Computed values

H in Rh with 25 ppm of Ir impurities (−1 GPa, 150 °C)
functional: PBE with harmonic transition-state theory and trapping
remark: positive pressure is hydrostatic tension
common logarithm of the apparent diffusivity in square meters per second: -12.18